SnGeSeTe (010) (#160), 4.2 Å film / HSE06 hybrid DFT / calculated minimum direct energy gap 1.412 eV
In3Ga2As4Sb (11-20) (#160), 6.4 Å film / HSE06 hybrid DFT / calculated minimum direct energy gap 1.081 eV
CaWO4 (P2/c), (010) surface, 5.8 Å film / HSE06 hybrid DFT / calculated minimum direct energy gap 6.049 eV
Bi5Sb7, (010) film, about 13 Å thick ({11-20} on the underlying hexagonal axes), with P for the outermost Sb / BEEF-vdW / calculated minimum direct energy gap 0.456 eV
Li4ZnN2 (lithium zinc nitride) (#166), (11-20)-oriented surface, 3.6 Å film / GW (G0W0 from PBEsol) / calculated minimum direct energy gap 2.720 eV
ZrSSe (#31), 2D form, 2 layers / HSE06+D3 / calculated minimum direct energy gap 1.550 eV
Ge2Bi2Se5 (#164), 2D form, 1 layer / evGW0@r²SCAN / calculated minimum direct energy gap 1.077 eV
AgPb2ClBr4 (#12) / HSE06 hybrid DFT / calculated minimum direct energy gap 2.995 eV
potassium hexafluorobromate (11-20) (#166), 7.7 Å film / HISS+SOC / calculated minimum direct energy gap 5.785 eV
KLiS (P4/nmm), (100) surface, 12.8 Å film / DFT-LDA / calculated minimum direct energy gap 2.275 eV
cesium magnesium bromide (10-10) (#194), 19.6 Å film / HSE06 hybrid DFT / calculated minimum direct energy gap 5.340 eV
MgH2OCl2 (Pnma), (100) surface, 4.4 Å film / TASK / calculated minimum direct energy gap 7.428 eV
Zr2N2O (100) (#139), 12.0 Å film / GGA-PBEsol / calculated minimum direct energy gap 2.290 eV
Cs2Zn2STe2 (C2/m), (110) surface, 4.1 Å film / HISS+SOC / calculated minimum direct energy gap 3.543 eV
InAlSe2 (C2/c), (100) surface, 12.0 Å film / r²SCAN+rVV10 (remark: doubtful: the gap is so narrow that the bands may be crossed or inverted) / calculated minimum direct energy gap 0.333 eV
CsMo3S3 (cesium molybdenum sulfide) (#176), (0001)-oriented surface, 8.8 Å film / r2SCAN meta-GGA (remark: doubtful: the gap is so narrow that the bands may be crossed or inverted) / calculated minimum direct energy gap 0.144 eV